Simulation summary

We ran r²SCAN on r²SCAN+rVV10 geometries on a surface Si atom (bonded to 3 Si, and to Hf of the adsorbate; 0.2 Å below the adsorbate-free surface's top heavy atom) beside intact adsorbed HfCp(NMe2)3 on clean Si(100)-p(2×2) with buckled dimers (coverage 0.85 per nm²) (remark: partly dissociated, with a bond stretched by over 18%) and found that its ground-state Bader charge of Si is -0.08 e and its q$_{Bader}$(Si) with the core hole (hole charge included) is -1.38 e.

When a surface Si atom (bonded to 3 Co and 3 Si, and to Cl of the adsorbate; level with the adsorbate-free surface's top heavy atom) beside intact adsorbed AlMe2Cl on CoSi$_2$(111) (bare, Si-Co-Si termination) (coverage 0.91 per nm²) is calculated with r²SCAN on r²SCAN+rVV10 geometries (remark: at best metastable, as a reacted form is lower), the ground-state Bader charge of Si is 0.87 e and the q$_{Bader}$(Si) with the core hole (hole charge included) is -0.06 e.

When a surface Si atom (bonded to 3 O, and to S of the adsorbate; 1.0 Å below the adsorbate-free surface's top heavy atom) beside reacted EtSH (split into C2H5S (on Si) and H (on O)) on dried a-SiO$_2$ with strained, exposed Si atoms and 1.4 free OH groups per nm² (coverage 0.69 per nm²) is calculated with r²SCAN on r²SCAN+rVV10 geometries (remark: one small patch, and a learned potential made the glass; the surface is metastable, as it has a lower form; other products may be lower), the ground-state Bader charge of Si is 3.08 e and the q$_{Bader}$(Si) with the core hole (hole charge included) is 2.81 e.

When Va$_\text{C}$-N$_\text{C}$ in 4H-SiC (4H polytype, charge +1, on the C site with 4 Si at 1.89 Å and the C site with 4 Si at 1.88 to 1.90 Å) is calculated with r2SCAN meta-GGA, the partial charge q from Bader analysis of one Si atom 3.3 Å away from the defect center, the lower in signed value of 2 types there is 1.98 e, the Bader charge of one Si atom 3.3 Å from the defect center (higher value of the 2 types at that distance) is 2.78 e, the mean Bader charge on the 2 C atoms in the lower-valued of 2 groups at 4.0 Å from the defect centre is -2.73 e, the mean Bader charge on the 2 C atoms in the higher-valued of 2 groups at 4.0 Å from the defect centre is -2.63 e and the 2-atom average of the C net atomic charge (Bader) at 4.4 Å from the defect center is -2.74 e.

We ran r2SCAN meta-GGA on the Va$_\text{N}$ defect in beta-Si$_3$N$_4$ (space group No. 176) (charge -3, on the N site with 3 Si at 1.73 to 1.74 Å, atom: Si with 3 N at 1.84 to 1.87 Å and 1 Si at 2.44 Å, 1.5 Å from the defect) (remark: the vacancy's electrons may be shared out unevenly) and found that its ground-state Bader charge of Si is 1.69 e and its defect-induced change in the Bader charge on silicon is -1.39 e.

When cleavage fracture on a (0001) plane decorated with Si_Ru substitutional defects in Ru (space group No. 194) (3.95 Si per nm² or 1 per 4 primitive cells of the plane, neutral cell, cut between atomic planes 2.13 Å apart, with Si on the relaxed surface after cleaving) is calculated with r2SCAN meta-GGA, the net Bader charge of silicon is 0.22 e, the minimum Si-Ru distance is 2.593 Å and the signed perpendicular distance Δz of Si above the outermost atom of the host is 0.02 Å.

When a Si atom (in Cl2Si; bonded to 2 Cl, and to 3 Co of the surface) of reacted Si2Cl6 (split into Cl3Si2 (on Co) and 3 × Cl (on Co)) on clean Co(0001) (coverage 1.19 per nm²) is calculated with r²SCAN on r²SCAN+rVV10 geometries (remark: other products may be lower), the ground-state Bader charge of Si is 1.44 e, the q$_{Bader}$(Si) with the core hole (hole charge included) is 0.63 e and the extra electrons in the adsorbate's Bader volumes with the core hole relative to the ground state (overestimate of charge transfer) is 1.27.

We ran r2SCAN meta-GGA on Va$_\text{As}$-Si$_\text{As}$ in As1 Ga1 (charge +2, atom: Si with 4 Ga at 2.33 to 2.42 Å, part of the defect) and found that its ground-state Bader charge of Si is -0.08 e.

We ran r2SCAN meta-GGA on Si on As's site at the intrinsic stacking fault on (111) in AlAs (space group F-43m) (charge -1) and found that its silicon Bader net charge at the nearest site to the fault plane is -2.41 e, its nearest-neighbour distance of Si at the site closest to the fault plane is 2.402 Å, its net atomic charge of Si from Bader analysis, far from the fault is -2.41 e and its d$_{NN}$(Si) far from the fault is 2.4 Å.

When Si-for-Ta substitution in amorphous Ru$_{37}$Ta$_{37}$N$_{26}$ (mean over sites) is calculated with r2SCAN meta-GGA (remark: a learned potential made the glass), the Si Bader charge is 1.63 e, the atoms-in-molecules (AIM) volume of Si is 8.4 Å³, the magnetic moment of Si is 0.0 μB and the nearest-neighbour distance from Si is 1.82 Å.

We ran r²SCAN on r²SCAN+rVV10 geometries on a surface Si atom (bonded to H, Si and Ge, and to C of the adsorbate; level with the adsorbate-free surface's top heavy atom) beside reacted hexafluorobutadiene (inserted into a surface Ge-Si bond) on Si$_{0.5}$Ge$_{0.5}$(100)-(2×1):H with one H per dimer atom (coverage 0.82 per nm²) (remark: one random arrangement of the alloy; other products may be lower) and found that its ground-state Bader charge of Si is 1.27 e and its q$_{Bader}$(Si) with the core hole (hole charge included) is 0.24 e.

When a Si atom (in SiH; bonded to H, and to O and 3 Ir of the surface; one of 2 alike) of reacted Si2H6 (split into HOSi (with O from the slab, on Ir), 4 × H (on Ir) and SiH (on Ir and O)) on Ir(111), with a quarter layer of O in fcc hollows (2×2) (coverage 0.98 per nm²) is calculated with r²SCAN on r²SCAN+rVV10 geometries (remark: other products may be lower), the ground-state Bader charge of Si is 2.42 e, the q$_{Bader}$(Si) with the core hole (hole charge included) is 1.38 e and the extra electrons in the adsorbate's Bader volumes with the core hole relative to the ground state (overestimate of charge transfer) is 1.74.

We ran r2SCAN meta-GGA on Va$_\text{O}$-Si$_\text{Hf}$ in monoclinic HfO$_2$ (space group No. 14) (charge +2, on the O site with 3 Hf at 2.04 to 2.14 Å and the O site with 4 Hf at 2.14 to 2.25 Å, atom: Si with 4 O at 1.67 to 1.70 Å, part of the defect) and found that its ground-state Bader charge of Si is 3.17 e.

We ran r²SCAN on r²SCAN+rVV10 geometries on a surface Si atom (bonded to 4 Ni and Si; level with the surface's top heavy atom; one of 4 alike) of bare NiSi (010) substrate (Pnma axes, b < a, c) (remark: the thin slab distorts; the surface is metastable, as it has a lower form) and found that its ground-state Bader charge of Si is 0.31 e and its q$_{Bader}$(Si) with the core hole (hole charge included) is -0.45 e.

When a Si atom (bonded to 3 H and N, and to O of the surface) of intact adsorbed SiH3(NiPr2) on bare MgO (100) substrate (coverage 0.71 per nm²) is calculated with r²SCAN on r²SCAN+rVV10 geometries, the ground-state Bader charge of Si is 2.88 e, the q$_{Bader}$(Si) with the core hole (hole charge included) is 2.33 e and the extra electrons in the adsorbate's Bader volumes with the core hole relative to the ground state (overestimate of charge transfer) is 0.28.

When the Si$_\text{i}$ defect in Mo1 N1 (space group No. 62) is calculated with r2SCAN meta-GGA, the net Bader charge of silicon is 2.19 e, the local magnetic moment on Si is 0.0 μB, the trace of the relaxation volume tensor is 14.1 Å³ and the minimum Si-N distance is 1.78 Å.